Computed values

* amorphous In-Ga-O with In:Ga = 1:5, Ga atom (bonded to 4 O; 3.75 Å from the defect) at an O vacancy with one H 2.9 Å away (charge -1; as H on metal; the missing O was bonded to 4 Ga; the metals nearest to the vacant site are Ga at 1.4 Å, Ga at 1.5 Å, Ga at 2.4 Å, Ga at 3.5 Å and Ga at 3.8 Å): DFT (r2SCAN) (remark: not checked against measurements; a learned potential made the glass; metals trap two of the electrons, and in HSE06 such forms are almost never as stable as charge +1; without the cell's charged background, about 0.2 eV higher per unit of positive charge; with the core hole its sign may differ) initial-state contribution to the Ga 1s binding energy shift from the average over Ga atoms in the defect-free film 0.02 eV, initial-state gallium 1s core-electron binding energy minus that of the same atom without the defect -0.11 eV